| formula | symmetry | theory | mean density of states in a window of roughly ±0.2 eV centred on E_F [states/eV per atom] |
|---|---|---|---|
| GeSnPAs | I212121 | HSE06 | 0.190 |